First-principles data

[LAK on r2SCAN geometries] a-In–Ga–Zn–O with cation ratio In:Ga:Zn = 3:1:1, O atom (bonded to 1 In, 1 Ga and 1 Zn; 2.67 Å from the defect) at an O vacancy (charge +2; the missing O was bonded to 2 In and 2 Zn; nearest metals In at 2.0 Å, In at 2.2 Å, Zn at 2.6 Å, Zn at 2.9 Å and Zn at 3.1 Å) (remark: such values missed their lab check; a learned potential made the glass; includes a lasting rearrangement of the glass): electric quadrupole coupling constant C_Q of the O-17 nucleus = 5.50 MHz